Calculated properties

crystal & case & method & remark & activation energy of non-dissociative desorption at 250 °C (Arrhenius) [eV] & decadic logarithm of the molecular desorption rate constant in s⁻¹ at 150 °C & decadic logarithm of the molecular desorption rate constant in s⁻¹ at 250 °C & decadic logarithm of the molecular desorption rate constant in s⁻¹ at 350 °C \\
\hline
amorphous SiO2 with 4.1 OH per nm² & bis(acetylacetonato)dicarbonylruthenium adsorbed on a full inhibitor layer of (dimethylamino)trimethylsilane (bound by SiMe3(NMe2) + H* → SiC3H9* + C2H7N; 2.8 per nm²), 1.45 nm² cell & transition-state theory on HSE06-D3(BJ)//r²SCAN+rVV10 & not checked against measurements; one patch of a glass that a learned potential made; the slab has a lower form; with estimated vibrations & 0.78 & 9.4 & 11.2 & 12.4 \\